Simulation summary

When NbMo3CN3 [P3m1] is calculated with LDA, the density of states within about 0.4 eV of the Fermi level is 0.374 states/eV per atom.
We ran r²SCAN on In2GaAl3As6 [C2/m] and found that its density of states within about 0.4 eV of the Fermi level is 0.327 states/eV per atom.
When Pt substituting for Au in eta-AuSn4 [Ccce] (16.7% Pt) is calculated with AM05, the density of states within about 0.4 eV of the Fermi level is 0.361 states/eV per atom.
When In2GaAs2Sb [P3m1] is calculated with revPBE, the density of states within about 0.4 eV of the Fermi level is 0.068 states/eV per atom.
We ran PBE+D3 on BeGePAs [R3m] and found that its density of states within about 0.4 eV of the Fermi level is 0.093 states/eV per atom.
When a Li(Cu) center in copper(II) oxide [P42/mmc] (sublattice concentration 1/16) is calculated with PBE, the density of states within about 0.4 eV of the Fermi level is 0.541 states/eV per atom.
When a Pb(Te) (q = 0) center in PbCdTe2 [R-3m] (28-site supercell) is calculated with LDA, the density of states within about 0.4 eV of the Fermi level is 0.288 states/eV per atom.
When an Al(i) (q = 0) center in aluminium (36-site supercell) is calculated with AM05, the density of states within about 0.4 eV of the Fermi level is 0.422 states/eV per atom.
When fluorite-type cobalt disilicide is calculated with PBEsol, the density of states within about 0.4 eV of the Fermi level is 0.364 states/eV per atom.
When a B(i) (q = 0) center in ruthenium metal (36-site supercell) is calculated with PBEsol, the density of states within about 0.4 eV of the Fermi level is 0.758 states/eV per atom.
When Ti4Si3Ge [Fmmm] is calculated with LAK, the density of states within about 0.4 eV of the Fermi level is 0.553 states/eV per atom.
We ran PBEsol on cobalt metastannate [R32] (remark: doubtful) and found that its density of states within about 0.4 eV of the Fermi level is 0.591 states/eV per atom and its spin polarisation near the Fermi level is -91.88 %.
When a V(Nb) (q = 0) center in A15 Nb3Pt [Pm-3n] (32-site supercell) is calculated with PBEsol, the density of states within about 0.4 eV of the Fermi level is 0.987 states/eV per atom.
When Cd3S2Se [I4/mmm] is calculated with PBEsol (remark: doubtful), the density of states within about 0.4 eV of the Fermi level is 0.110 states/eV per atom.
When a Te(Se) (q = 0) center in Mn3SeTe2 [P-3m1] (24-site supercell) is calculated with PBEsol, the density of states within about 0.4 eV of the Fermi level is 0.746 states/eV per atom, the spin polarisation near the Fermi level is -37.47 %, the net spin moment of the cell is 50.23 μB and the largest spin moment on one atom is 3.929 μB.
We ran PBE on N substituting for O in IrO2 [P42/mnm] (1 in 16) (remark: doubtful: the average over energy may be far from the value at the Fermi level itself, and can even change the other way) and found that its density of states within about 0.4 eV of the Fermi level is 0.467 states/eV per atom.
When a Sb(Te) center (next to 3 Ti) in HfTiSe2Te2 [P3m1] (sublattice concentration 1/8) is calculated with r2SCAN+rVV10, the density of states within about 0.4 eV of the Fermi level is 0.312 states/eV per atom.
When Ni8Ag2Cu2SnSb3 [I4/mmm] is calculated with PBE, the density of states within about 0.4 eV of the Fermi level is 0.542 states/eV per atom.
We ran PBEsol on TiPdNi2Si4 [Pm] and found that its density of states within about 0.4 eV of the Fermi level is 0.549 states/eV per atom.
When a neutral S vacancy (next to 2 Mo and 1 Nb) in NbWMo2S8 [Pmm2] (24-atom cell) is calculated with optB88-vdW, the density of states within about 0.4 eV of the Fermi level is 0.240 states/eV per atom.
We ran r²SCAN on MoPt [Pmma] and found that its density of states within about 0.4 eV of the Fermi level is 0.620 states/eV per atom.
We ran LDA on TiNbInC [P-6m2] and found that its density of states within about 0.4 eV of the Fermi level is 0.377 states/eV per atom.
When a V(Si) (q = 0) center (6-fold site) in PtNi3Si4 [Amm2] (32-site supercell) is calculated with PBEsol, the density of states within about 0.4 eV of the Fermi level is 0.216 states/eV per atom.
When Li3Ag [P63/mmc] is calculated with PBE, the density of states within about 0.4 eV of the Fermi level is 0.350 states/eV per atom.